Computed values

| Crystal | Method | Remark | Eth (thermochemical, 0 K) [eV] |
|---|---|---|---|
| gas-phase dissociative electron attachment e⁻ + GaMe3(NHMe2) → GaMe2(NHMe2) + CH3⁻ | ωB97M-V//ωB97X-D3(BJ) | not checked against measurements | 3.33 |
| ion-pair production in the gas phase (e + AlH(OH2) → Al(OH2)⁺ + H⁻ + e) | CCSD(T)//ωB97X-D3(BJ) | not checked against measurements; a structure keeps a stray imaginary mode | 7.48 |
| gas-phase DEA reaction GaHI2 + e⁻ → GaHI + I⁻ | PBE0-D3(BJ)//ωB97X-D3(BJ) | not checked against measurements | 0.06 |
| the gas-phase dissociative ionization e⁻ + GaEt2 → GaEt⁺ + C2H5 + 2 e⁻ | ωB97M-V//ωB97X-D3(BJ) | not checked against measurements | 8.57 |
| gas-phase dissociative ionization e⁻ + SiCl3(StBu) → SiCl3 + StBu⁺ (rearranged) + 2 e⁻ | r2SCAN-D4//ωB97X-D3(BJ) | not checked against measurements | 9.76 |
| the gas-phase ion-pair formation e⁻ + ZnH(OiPr) → ZnH⁻ + OiPr⁺ (rearranged) + e⁻ | CCSD(T)//ωB97X-D3(BJ) | not checked against measurements | 8.87 |
| gas-phase dissociative ionization e⁻ + TaCl3(OiPr) → TaCl3⁺ + OiPr + 2 e⁻ | r2SCAN-D4//ωB97X-D3(BJ) | not checked against measurements | 12.06 |
| gas-phase ion-pair formation e⁻ + GeMe(CF3) → GeMe⁺ + CF3⁻ + e⁻ | r2SCAN-D4//ωB97X-D3(BJ) | not checked against measurements | 8.22 |
| ion-pair production in the gas phase (e + LuF2 → LuF⁺ + F⁻ + e) | CCSD(T)//ωB97X-D3(BJ) | not checked against measurements | 9.50 |
| dissociative electron capture by ScI to give Sc + I⁻ in the gas phase | CCSD(T)//ωB97X-D3(BJ) | not checked against measurements; a ground state's spin is unsure | -0.08 |
| gas-phase dissociative ionization e⁻ + MoOCl(NEt2) → MoO(NEt2)⁺ (rearranged) + Cl + 2 e⁻ | r2SCAN-D4//ωB97X-D3(BJ) | not checked against measurements; a ground state's spin is unsure | 11.23 |
| ion-pair production in the gas phase (e + FeBr2 → FeBr⁺ + Br⁻ + e) | ωB97M-V//ωB97X-D3(BJ) | not checked against measurements | 8.60 |
| gas-phase reaction e + YH2(OH) → OH⁺ + YH2 + 2e | r2SCAN-D4//ωB97X-D3(BJ) | not checked against measurements | 18.45 |
| gas-phase reaction e + AuCl(N2) → N2⁺ + AuCl + 2e | B2GP-PLYP-D3(BJ)//ωB97X-D3(BJ) | not checked against measurements | 16.85 |
| gas-phase dissociative ionization e⁻ + ZnEt(OtBu) → ZnEt⁺ + OtBu + 2 e⁻ | PBE0-D3(BJ)//ωB97X-D3(BJ) | not checked against measurements | 10.58 |
| the gas-phase ion-pair formation e⁻ + TaCl2(NMe2) → TaCl(NMe2)⁺ + Cl⁻ + e⁻ | B2GP-PLYP-D3(BJ)//ωB97X-D3(BJ) | not checked against measurements; a ground state's spin is unsure | 7.93 |